Compound  Symmetry  Case  Method  Remark  Result
Lu₂S₂Te  Immm  -  PET-OMat-S (machine-learned potential)  without LO-TO splitting  highest phonon wavenumber at q = 0 (without LO–TO splitting) 308 cm^-1
cubic perovskite FeO₃Sr  Pm3̄m  -1% isotropic strain within the (001) plane  PBEsol+DMFT  -  highest long-lived on-site d-electron moment in the paramagnetic (PM) phase 3.693 μB; largest unscreened (instantaneous) d-shell local moment 3.862 μB
AcCoO₆Ru  P312  -  GGA-PBEsol  -  volume per atom 12.8 Å³ per atom
Ne  Fm3̄m  -  r2SCAN+D3(BJ)  doubtful: two programs disagree under rVV10  volume per atom 17.3 Å³ per atom
CuEuFS  P4/nmm  uniaxially strained by +2% along [001], zero transverse strain  TASK  -  highest spin moment of any atom 6.591 μB
ordered Zn₀.₂₅Cd₀.₇₅S  P4̄3m  -  r²SCAN  -  crystal density 4.611 g/cm3; mean NN distance 2.427 angstrom; lattice parameter along the a axis 5.761 angstrom; average distance from the Cd site to its 4 nearest neighbors 2.544 angstrom
Ga₂Y₃Zn  I4/mmm  -  SCAN+rVV10  -  mean density of states in a window of roughly ±0.4 eV centred on E_F 0.550 states/eV per atom
TaZnIn2  P4/mmm  -  MS2  -  mean density of states in a window of roughly ±0.2 eV centred on E_F 0.648 states/eV per atom; mean Fermi velocity ⟨v_F⟩ 5.023 10⁵ m/s